First-principles data

Q: What does DFT (r2SCAN) give for AgSbSe2 in Pnma (remark: doubtful)?
A: The average high-frequency dielectric constant is 11.44 and the polarization-averaged long-wavelength refractive index is 3.382.

Q: What does DFT (r2SCAN) give for Zr2Ge in I4/mcm?
A: The product of resistivity and electron mean free path along the c direction is 10.63 10⁻¹⁶ Ω m².

Q: What does DFT (r2SCAN) give for In2SSe2 in C2/m?
A: The electron effective mass m* is 0.57 m_0.

Q: What does hybrid DFT (HSE06) give for Zn₂CdHgS₃Se in Amm2 (+2.25% (100) biaxial strain, out-of-plane dimension fixed)?
A: The calculated smallest valence-to-conduction band gap at the same k-point is 1.358 eV, the energy difference ΔE with respect to the unstrained lattice is 10.54 meV atom⁻¹ and the mean biaxial stress (tension positive) is 3.046 GPa.

Q: What does DFT (PBEsol) give for MgCdZnS₃ in R3m (-2% [11-20] uniaxial strain)?
A: The total (electronic + ionic) dielectric constant is 8.

Q: What does DFT (r2SCAN) give for Cs₂NbOCl₅ in I4mm?
A: The min. optical phonon freq. at Γ (imag. as negative) is 19.91 1/cm, the average high-frequency dielectric constant is 2.800, the polarization-averaged long-wavelength refractive index is 1.673 and the extraordinary minus ordinary refractive index is -0.064.

Task: estimate the PET-OMat-S (machine-learned potential) result for NbW₂ in Cmme.
Answer: ΔEf 0.0 eV per atom

Task: estimate the optB88-vdW result for Ge₃S₅Se in Cm ((001) in-plane biaxial strain of +3%).
Answer: calculated smallest valence-to-conduction band gap at the same k-point 0.268 eV

Q: What does DFT (r2SCAN) give for KBaBi in F-43m?
A: The electron effective mass m* is 0.21 m_0.

Q: What does DFT (PBEsol) give for CsAg2Cl2I in P21/m?
A: The min. optical phonon freq. at Γ (imag. as negative) is 22.61 1/cm, the average high-frequency dielectric constant is 3.690 and the polarization-averaged long-wavelength refractive index is 1.921.

Q: What does AM05 give for CaLaZnIn in F-43m?
A: The atomic volume is 27 Å³ per atom.

Task: estimate the DFT (PBEsol) result for CdZnTe₂ in Pmc2₁ (shear strain of +3% between the [100] and [001] directions).
Answer: energy difference ΔE with respect to the unstrained lattice 1.282 meV atom⁻¹ and τ 0.443 GPa

Q: What does DFT (r2SCAN) give for Ti₆O in P-31m (remark: without LO-TO splitting)?
A: The maximum zone-center phonon frequency (no LO-TO splitting) is 503 1/cm.

Task: estimate the DFT (PBEsol) result for Sn₇Ge in Cm.
Answer: atomic volume 33 Å³ per atom

Task: estimate the hybrid DFT (HSE06) result for MgAg₅ in F-43m.
Answer: K0 73 GPa

Q: What does vdW-DF give for MgTaVO₂F₈ in Cm?
A: The ΔEf is -3.4 eV per atom.